According to r²SCAN, the (110) face of ScTi3Mn4 (space group #229) has a surface energy of 1.49 J/m².
According to r²SCAN, the (111) face of Rh2CoGa (space group #225) has a work function of 4.70 eV.